First-principles data

monoclinic Ca2Au (C2/m); r2SCAN; Au–Au nearest-neighbor distance 2.95 angstrom; dNN(Ca–Au) 2.99 angstrom
rhombohedral YMg2Au4Al (R-3m); r2SCAN; orbital-resolved DOS at EF for Y 4d (eV⁻¹ per Y atom) 0.92; orbital-resolved DOS at EF for Au 5d (eV⁻¹ per Au atom) 0.064; orbital-resolved DOS at EF for Al 3p (eV⁻¹ per Al atom) 0.36
monoclinic Cs7Fe4Te8 (Cc); r2SCAN+rVV10; hole effective mass along [010] 4.6 mₑ; effective hole mass 8° away from the [10−1] direction 28 mₑ
monoclinic NaNp2F8 (C2/m); r2SCAN; Js 0.59 T; spin polarization at EF 100 %
trigonal RbNaPaBr6 (P-31c); r2SCAN+rVV10; cell volume per atom 38 Å3/atom
rhombohedral RbAuI2 (R-3m); r2SCAN+rVV10; number of electrons in occupied 4p states per Rb atom 6.0; occupied Rb 4p band center relative to the valence band maximum -10.02 eV; number of electrons in occupied 5d states per Au atom 9.8; occupied Au 5d band center relative to the valence band maximum -1.78 eV; number of electrons in occupied 5p states per I atom 5.5; occupied I 5p band center relative to the valence band maximum -1.36 eV
Sr3Rh4Si4 (Immm); r2SCAN; mean Bader effective charge QB of Sr 1.37 e; mean Bader effective charge QB of Rh -1.13 e; mean Bader effective charge QB of Si 0.10 e
monoclinic ScHf5N3 (C2/m); r2SCAN; elastic stiffness constant C44 91.4 GPa; elastic stiffness constant C55 134 GPa; elastic stiffness constant C66 75.1 GPa; elastic stiffness constant C15 13.5 GPa; elastic stiffness constant C25 0.3 GPa; elastic stiffness constant C35 12.8 GPa
rhombohedral KTlCu2Cl6 (R-3); r2SCAN+rVV10; ΔHf -1.1 eV/atom
cubic CuZnSb (F-43m); r2SCAN; number of electrons in occupied 3d states per Cu atom 9.8; centroid of the occupied Cu 3d PDOS (EF = 0) -3.85 eV; number of electrons in occupied 3d states per Zn atom 10; centroid of the occupied Zn 3d PDOS (EF = 0) -7.78 eV; number of electrons in occupied 5s states per Sb atom 1.8; centroid of the occupied Sb 5s PDOS (EF = 0) -9.87 eV
tetragonal SrCuSn3 (I4mm); r2SCAN; real part ε1 of the complex permittivity for 633 nm light 0.08; imaginary part of the relative permittivity at 633 nm 25
NaPuS2 (R-3m); r2SCAN; local magnetic moment on Pu 4.74 μB; local magnetic moment on S -0.06 μB
tetragonal V5NiPt4 (P4/mmm); r2SCAN; DOS at EF with SOC 0.71 per eV per atom; cohesive energy with SOC 5.36 eV/atom
CaV3O5 (P21/m); HSE06; calculated direct gap Eg^dir 1.37 eV
triclinic Ba2PN3 (P-1); r2SCAN + spin-orbit coupling; SOC-induced valence-band spin splitting 0.00 meV; k-linear spin-splitting coefficient of the valence band 0.00 eV Å; spin splitting ΔCB 0.00 meV; conduction-band spin-splitting constant α 0.00 eV Å
tetragonal BaAc2Mn2O7 (I4/mmm); r2SCAN+U; Mn-projected spin moment magnitude from a calculation with spin-orbit coupling 3.52 μB; total spin moment (SOC included) 8.00 μB per formula unit